formula  space group  system  functional  remark  result
tetragonal SnNbPb2O6  P4/mmm  -  r2SCAN  -  density of states within about 0.2 eV of the Fermi level 0.366 states/eV per atom
Ba2FeNbO6  P4/mmm  +3.6% uniaxial strain along [001]  PBEsol  not the ground state  density of states within about 0.2 eV of the Fermi level 0.241 states/eV per atom; spin polarisation near the Fermi level -47.82 %; largest spin moment on one atom 3.093 μB; energy relative to the unstrained cell 6.305 meV/atom; uniaxial stress, positive in tension 4.089 GPa
orthorhombic VSrGe2O7  Cmcm  -  r2SCAN  -  net moment 0.09 μB per atom
monoclinic Re2W2Se7Te  Pm  [100] axis strained uniaxially by +3%  LDA  -  density of states within about 0.4 eV of the Fermi level 0.169 states/eV per atom
In5Sc3N8  P-4  -  SevenNet-l3i5 (machine-learned potential)  -  volume 15.5 Å³ per atom
rhombohedral ordered Cd0.5Zn0.5O  R3m  -  PBE  -  volume 14.6 Å³ per atom
trigonal La2ScYO6  P-3m1  -  MACE-MPA-0 (machine-learned potential)  -  volume 16.8 Å³ per atom
Hf2IrAgSn2  R3m  +1.6% uniaxial strain along [1-100]  PBE  -  calculated smallest direct gap 1.208 eV